Simulation summary

PtCuAl2 (P2_1), +3.6% [100]/[010] shear strain by r2SCAN meta-GGA -> density of states within about 0.2 eV of the Fermi energy 0.237 states/eV per atom
PtNiSi2 (Pmc21), +1.2% uniaxial strain along [010] by vdW-DF-cx -> density of states within about 0.2 eV of the Fermi energy 0.270 states/eV per atom
FePd4 (R-3m) by DFT (PBE) -> density of states within about 0.2 eV of the Fermi energy 1.182 states/eV per atom, spin polarization around the Fermi energy -25.45 %, maximum site-projected spin moment 3.081 μ_B
Nb2CN (Pmm2), +2% (100) biaxial strain by r2SCAN meta-GGA -> density of states within about 0.2 eV of the Fermi energy 0.558 states/eV per atom, mean carrier speed at the Fermi energy 3.620 10⁵ m/s, E_strain 18.72 meV atom⁻¹, average in-plane stress (tensile positive) 12.84 GPa